DFT results

We ran DD-PBE0 on HSE06 geometries on a S–vacancy defect pair (S_O–V_O) in baddeleyite-type hafnium oxide (charge -1, spin 1/2, on the O site with 3 Hf at a mean 2.08 Å and the O site with 3 Hf at a mean 2.08 Å, about C1 symmetry, nucleus: Hf with 5 O at 2.12 to 2.37 Å and 1 S at 2.37 Å, with the most spin) (remark: hardly checked against measurements for such a metal; this charge is never the stable one; the orbital term is left out, and may be large; the isotropic part lacks core polarization) and found that its isotropic component of the ¹⁷⁷Hf hyperfine tensor is 12.3 MHz and its axial part (A∥ − A_iso)/2 of the ¹⁷⁷Hf hyperfine tensor is -7.69 MHz. When the recoil ejection of Ge from the surface of pristine Ge(100) in the p(2×2) buckled-dimer reconstruction after an uptake of 0.8 O atoms nm⁻² (kick along the outward normal to the Ge atom, which has 2 Ge-Ge and 1 Ge-O bonds to the surface and lies 0.07 Å below the highest atom, 1.28 nm² cell at 0 K, one trajectory after a recoil of 6.258 eV, the departing fragment being the kicked atoms with any ligands that hung on them, less any that have broken away) is calculated with r2SCAN molecular dynamics, the KE_⊥ of the departing fragment at 14.26 fs is 5.49 eV, the KE_⊥ of the departing fragment at 26.61 fs is 4.17 eV, the KE_⊥ of the departing fragment at 43.88 fs is 2.49 eV, the KE_⊥ of the departing fragment at 67.88 fs is 1.25 eV, the KE_⊥ of the departing fragment at 94.88 fs is 1.01 eV and the KE_⊥ of the departing fragment at 127.88 fs is 1.19 eV. We ran PBEsol ΔSCF on HSE06 geometries on a Si atom (bonded to 4 O at 1.61 to 1.67 Å; 4.1 Å from the defect's centre; 1.2 Å into the amorphous SiO2 from the interface) at an O vacancy with added N (charge +5; 0.9 Å into the amorphous InGaZnO4 from the interface) in a stack of amorphous SiO2 film on amorphous InGaZnO4 (remark: atoms' shifts narrowly missed their lab check; one small model of the interface; includes a wider rearrangement of the stack; an unsure alignment; atoms move off their sites; the frozen core made Si's shifts 12% too large in test molecules) and found that its Si 2p core-electron binding energy shift (ΔCEBE), zeroed at the interior average of the amorphous SiO2 film without the defect is 0.67 eV, its Si 2p initial-state shift with respect to the average binding energy in the interior of the amorphous SiO2 without the defect is 1.10 eV and its screening contribution to the Si 2p binding-energy shift with respect to the average inside the a-SiO2 without the defect is -0.43 eV. We ran DD-PBE0 on substitutional N on the O site in amorphous Ga-Zn-O (Ga:Zn = 1:2) (O site with d(O–Ga) = 1.85 Å and d(O–Zn) = 2.01, 2.01, 2.10 Å in the defect-free cell) (remark: a learned potential made the glass; not checked against measurements, and a related check on crystals missed; a single hole may be bound too weakly; one site in one model; may include the glass's own relaxation) and found that its (+/0) charge transition level below the CBM is 1.99 eV, its (0/-) charge transition level below the CBM is 2.28 eV, its (+/0) charge transition level above the VBM is 2.02 eV and its (0/-) charge transition level above the VBM is 1.73 eV. We ran RPBE on an ordered alloy with Li on 1 of 16 Cu sites in Cu (Fm-3m) (neutral Cu15Li cell of symmetry Im-3m, in tension along [110], other stresses relaxed) and found that its true stress σ at a tensile strain of 10% is 3.64 GPa. We ran GGA-PBEsol on BaZrO3 (perovskite, 8 f.u.) with Ga-for-Zr substitution (×2) and O vacancy (×1) (most stable configuration found, relaxed to zero stress, Amm2, apc ≤ bpc ≤ cpc, single-domain at 0 K, fixed strain) (remark: the same calculation in r2SCAN+rVV10 missed its lab check) and found that its lowest eigenvalue of ε(0) is 37.1, its second-largest eigenvalue of the total (electronic + ionic) dielectric tensor is 39.4 and its static dielectric constant εs (largest principal component) is 51.2. We ran BEEF-vdW on rev-vdW-DF2 geometries on an ordered monolayer of the phosphonic acid C8H19O3P (R-PO(OH)2 → RPO3H* + ½ H2, R = octyl) on (111) face of bare palladium (5.09 molecules/nm², 1 per cell) (remark: this kind of calculation missed its lab check; r2SCAN+rVV10's magnetism here may be an artefact; such changes were mostly too negative) and found that its Φ_coated − Φ_uncoated is -1.41 eV. When the removal of one surface atom as CF4(g) on 4H-SiC(000-1), with one H on each top C atom, after replacing 9.2 H per nm² by F (0.98 nm² cell) is calculated with RPBE//r2SCAN+rVV10 (remark: not checked against measurements; a rebuilt layer, which a real surface needn't reach; an upper bound; on the hexagonally stacked one of this polytype's two terraces; this coverage is unstable against its neighbours, or a lower structure was missed), the energy cost of removal at the easiest site found, with any ligands abstracted from the surface is 12.00 eV.